Task: estimate the DD-PBE0 on HSE06 geometries result for a defect pair of a La substitutional on Al and the O self-interstitial in α-aluminum(III) oxide (charge -1, spin 1/2, about C1 symmetry, nucleus: Al with 7 O at 1.84 to 2.12 Å, 1.85 Å from the atom with the most spin) (remark: this charge is never the stable one; the isotropic part lacks core polarization).
Answer: isotropic ²⁷Al hyperfine coupling a -32.9 MHz and axial ²⁷Al hyperfine coupling b (A∥ = a + 2b) 1.31 MHz

Q: What does DD-PBE0 on HSE06 geometries give for B on Al's site next to interstitial N in wurtzite AlN in P63mc (charge +1, spin 1, about Cs symmetry, nucleus: Al with 4 N at 1.87 to 1.90 Å, 4.2 Å from the atom with the most spin, mean of 2 alike) (remark: the ground state is unsure; the isotropic part lacks core polarization)?
A: The isotropic ²⁷Al hyperfine coupling a is 6.94 MHz and the axial ²⁷Al hyperfine coupling b (A∥ = a + 2b) is 0.88 MHz.